At the HSEsol level, Mg₂HgZnSe₂S₂ (C2, #5) shows an E_mix (ref. Mg₂HgZnSe₄ and Mg₂HgZnS₄, both I4̄2m) of 3.657 meV atom⁻¹.